DFT results

Rb2LiGaBi2 (Ibam) by r2SCAN+rVV10 => energy above the convex hull 0.0 meV atom⁻¹, cohesive energy (E_coh) 2.40 eV per atom, theoretical density 5.48 g/cm³, ΔEf with SOC -0.486 eV per atom
YPdP (P63/mmc) by r2SCAN => product of resistivity and electron mean free path along the least favourable axis 42.9 ×10⁻¹⁶ Ω m²
Ti4ZnGa5 (P4/m) by r2SCAN => CIELAB lightness 76, CIELAB red-green coordinate a* 1, color parameter b* 2, C* (CIELAB color) 2
Sc4SeS4 (C2/m) by r2SCAN => optical reflectivity R at 450 nm 20 %, optical reflectivity R at 550 nm 11 %, optical reflectivity R at 633 nm 11 %, optical reflectivity R at 650 nm 11 %